Q: What does HSE06+D3(BJ) give for ScTaO4 (Pnc2) (-0.8% uniaxial strain along [001])?
A: The calculated lowest direct bandgap is 5.234 eV.

Task: estimate the LAK result for Zn3Hg2CdSe6 (#8) (remark: doubtful: it includes the strain energy of another functional's geometry).
Answer: ΔHf -0.56 eV per atom

Q: What does PET-OMat-S (machine-learned potential) give for W3Mo4 (R-3m)?
A: The volume is 16.4 Å3/atom.

Task: estimate the PET-OMat-S (machine-learned potential) result for Zn2MgO3 (#8) (ε_biax = -1.6% in the (001) plane).
Answer: volume 12.1 Å3/atom

Task: estimate the DFT (PBE) result for AgCuCoSn (F-43m).
Answer: total magnetic moment per atom 0.17 μB per atom

Task: estimate the HSE06@PBE result for Cs2FBr (#123).
Answer: calculated lowest direct bandgap 5.540 eV

Task: estimate the DFT-LDA result for LiBeAs (P4/nmm) (-2% uniaxial strain along [100]).
Answer: lowest Γ-point phonon frequency excluding acoustic modes (imaginary reported as negative) 115.1 cm-1

Task: estimate the DFT (PBEsol) result for SnSi5C3Ge3 (#156).
Answer: volume 16.4 Å3/atom